DFT results

Mn6RuIr (P4/m) was studied in DFT-r2SCAN, where its abs(C_Q) for Ir equals 21.0 MHz and its highest-frequency Ir NQR line equals 10.5 MHz.

Within DFT-r2SCAN, IrZrSi (Pnma) is found to have an abs(C_Q) for Ir of 199 MHz, a highest-frequency Ir NQR line of 107 MHz and an electric field gradient asymmetry η at the silicon nucleus of 0.31.

Within DFT-r2SCAN, Hg2CuF8 (C2/m) is found to have an abs(C_Q) for Hg of 74.0 MHz and a highest-frequency Hg NQR line of 40.7 MHz.

GaIr4MgSc2 (P4/mmm) was studied in DFT-r2SCAN, where its abs(C_Q) for Ir equals 51.1 MHz and its highest-frequency Ir NQR line equals 26.6 MHz.

IrLaP (I41md) was studied in DFT-r2SCAN, where its abs(C_Q) for Ir equals 865 MHz and its highest-frequency Ir NQR line equals 435 MHz.

AuPd (C2/m) was studied in DFT-r2SCAN, where its abs(C_Q) for Au equals 12.2 MHz and its highest-frequency Au NQR line equals 6.74 MHz.

Al5CuIrLa (Imm2) was studied in DFT-r2SCAN, where its abs(C_Q) for Ir equals 44.5 MHz and its highest-frequency Ir NQR line equals 22.9 MHz.

Within DFT-r2SCAN, Pd2IrRuLa8 (P2/m) is found to have an abs(C_Q) for Ir of 424 MHz and a highest-frequency Ir NQR line of 236 MHz.

Within DFT-r2SCAN, Ir2Ca2B (Immm) is found to have an abs(C_Q) for Ir of 607 MHz, a highest-frequency Ir NQR line of 347 MHz and an electric field gradient asymmetry η at the boron nucleus of 0.16.

Os2CuF12 (P-1) was studied in r2SCAN+U+rVV10, where its abs(C_Q) for Os equals 173 MHz and its highest-frequency Os NQR line equals 94.9 MHz.

Within DFT-r2SCAN, IrEuCa2O6 (R-3) is found to have an abs(C_Q) for Ir of 72.5 MHz and a highest-frequency Ir NQR line of 36.2 MHz.

SrAuZn2Ga (Imm2) was studied in DFT-r2SCAN, where its abs(C_Q) for Au equals 124 MHz and its highest-frequency Au NQR line equals 70.4 MHz.

Within DFT-r2SCAN, La2RuIrGe4 (Amm2) is found to have an abs(C_Q) for Ir of 93.3 MHz and a highest-frequency Ir NQR line of 46.7 MHz.

Zn2AuMgY4 (R-3m) was studied in DFT-r2SCAN, where its abs(C_Q) for Au equals 179 MHz and its highest-frequency Au NQR line equals 89.4 MHz.

PtHgMgO4 (Imma) was studied in DFT-r2SCAN, where its abs(C_Q) for Hg equals 265 MHz and its highest-frequency Hg NQR line equals 135 MHz.

Within r2SCAN+rVV10, ScAuSrTe3 (Pnma) is found to have an abs(C_Q) for Au of 66.1 MHz and a highest-frequency Au NQR line of 33.1 MHz.

Within DFT-r2SCAN, SnAuBa2 (P4/mmm) is found to have an abs(C_Q) for Au of 28.0 MHz and a highest-frequency Au NQR line of 14.0 MHz.

Within DFT-r2SCAN, Ga7IrSr2 (P-4m2) is found to have an abs(C_Q) for Ir of 312 MHz and a highest-frequency Ir NQR line of 156 MHz.

Within DFT-r2SCAN, Au4Ag3Cu (I4/mmm) is found to have an abs(C_Q) for Au of 80.9 MHz and a highest-frequency Au NQR line of 40.9 MHz.

Ca2Au6Sn (P-3m1) was studied in DFT-r2SCAN, where its abs(C_Q) for Au equals 123 MHz and its highest-frequency Au NQR line equals 61.4 MHz.

CaAuGe2 (Cmcm) was studied in DFT-r2SCAN, where its abs(C_Q) for Au equals 176 MHz and its highest-frequency Au NQR line equals 88.2 MHz.

Within DFT-r2SCAN, Zn2AuRu (P4/mmm) is found to have an abs(C_Q) for Au of 298 MHz and a highest-frequency Au NQR line of 149 MHz.

Within DFT-r2SCAN, K3CaIr2O9 (P63/mmc) is found to have an abs(C_Q) for Ir of 162 MHz and a highest-frequency Ir NQR line of 80.9 MHz.

Within DFT-r2SCAN, IrNi3La2Sb4 (P-4m2) is found to have an abs(C_Q) for Ir of 241 MHz and a highest-frequency Ir NQR line of 121 MHz.